Calculated properties

With r2SCAN, we obtain for rhombohedral Cs4KLiGa2F12 (space group R-3m, no. 166) a V/N of 17.6 Å3/atom.